Computed values

Q: What does the study of a defect (r2SCAN, against HSE06's band edges) give for a gallium interstitial in ordered Ga0.5Al1.5O3 in P-1, #2?
A: The defect's formation energy in mid-gap, under the growth that favours it is 4.62 eV and the interstitial's formation energy in mid-gap, from its element is 4.44 eV.

Q: What does the study of a defect (r2SCAN, against HSE06's band edges) give for interstitial O in Cu2BeSnSe4 in I-4?
A: The defect's formation energy in mid-gap, under the growth that favours it is 3.59 eV and the interstitial's formation energy in mid-gap, from its element is -0.86 eV.